Simulation summary

| compound | system | functional | remark | structural relaxation energy of the q = 0 state from the atomic positions of the q = -1 state [eV] | Huang–Rhys factor in charge state 0, starting from the geometry of charge state -1 | energy of the effective phonon mode at charge 0, 1D configuration coordinate for the 0/-1 transition [meV] | structural relaxation energy of the q = -1 state from the atomic positions of the q = 0 state [eV] | Huang–Rhys factor in charge state -1, starting from the geometry of charge state 0 | energy of the effective phonon mode at charge -1, 1D configuration coordinate for the 0/-1 transition [meV] |
|---|---|---|---|---|---|---|---|---|---|
| beta-Si3N4 | Ti interstitial defect, total spin moment of 2 μB in the 0 charge state and 1 μB in the -1 charge state, with a metastable structure in the -1 charge state | DD-r2SCAN | one charge is never the lowest (negative U); such values missed their lab check | 0.66 | 13 | 42 | 0.59 | 12 | 38 |